Calculated properties

amorphous-phase InGaZnO4, O atom (bonded to 3 In and 1 Ga; 2.75 Å from the defect) at an O vacancy holding one H (charge -1; as H on metal; the missing O was bonded to 3 In and 1 Ga; nearest metals In at 2.1 Å, In at 2.3 Å, Ga at 2.4 Å, In at 2.6 Å and Ga at 3.7 Å) by r2SCAN (remark: such values missed their lab check; a learned potential made the glass; metals trap two of the electrons, and in HSE06 such forms are almost never as stable as charge +1) => ¹⁷O QCC (C_Q) -2.65 MHz, quadrupolar asymmetry parameter η_Q 0.62